Simulation summary

Crystal; Space group; Case; experiment; Theory; Remark; Result
In3GaAl2Sb6; P-4m2; -; -; GGA-PBEsol; doubtful: the gap is so narrow that the bands may be inverted; hole mass (harmonic mean over directions) 0.051 m_e
ZrTiSi2; Pmn21; +0.5% biaxial strain in the (001) plane; -; GGA-PBE; -; "lattice constant a 3.746 Å; lattice constant b 6.806 Å; lattice constant c 5.170 Å; density 4.920 g/cm³; mean distance to the nearest neighbour 2.551 Å; shortest distance from Si to its first shell of neighbours 2.450 Å"
CdCu2; I4/mmm; -; -; vdW-DF-C09; doubtful; mean Fermi velocity 11.49 10⁵ m/s
L12 Pt3Mn; Pm-3m; -; ordered moment 3.6 μB (for Mn); r2SCAN meta-GGA; -; "density of states within about 0.2 eV of the Fermi level 0.679 states/eV per atom; spin polarisation near the Fermi level 16.09 %; largest spin moment on one atom 4.055 μB"
Cd₂HgS₂Se; Imm2; -; -; GGA-PBEsol; doubtful: the gap is so narrow that the bands may be inverted; hole mass (harmonic mean over directions) 0.080 m_e
ordered YScAl₀.₅In₁.₅N₄; P2; uniaxial [001] strain of +1.5%, laterally clamped; -; GGA-PBE; -; computed smallest direct gap 1.019 eV
Hg₃SeTe₂; Imm2; at the lattice parameters of Cd₃SeTe₂; -; PET-MAD-S 1.6 (machine-learned potential); -; lowest optical phonon at the zone centre (negative if imaginary) 19.26 cm⁻¹
SnNiRhMn; F-43m; pressure: 20 GPa; -; GGA-PBEsol; -; "lattice constant a 5.925 Å; density 10.71 g/cm³; mean distance to the nearest neighbour 2.565 Å; shortest distance from Sn to its first shell of neighbours 2.565 Å; longest distance from Sn to its first shell of neighbours 2.565 Å; change in volume -8.641 %"
zincblende cadmium telluride; F-43m; uniaxial [110] strain of +2.4%, laterally clamped; unstrained CdTe (F-43m): electron mass 0.11 m_e (298 K); r2SCAN meta-GGA; -; electron effective mass 0.09 electron masses
Li2ZnOSe; P4/mmm; +2.4% uniaxial strain along [100], other dimensions held; -; MACE-MPA-0 (machine-learned potential); -; lowest optical phonon at the zone centre (negative if imaginary) -99.80 cm⁻¹
Pb4SnTe5; I4/mmm; -; -; PET-MAD-S 1.6 (machine-learned potential); -; volume 34.6 Å³ per atom
AlScGaInSe₆; Cm; -; -; GGA-PBE; doubtful; hole mass (harmonic mean over directions) 0.649 m_e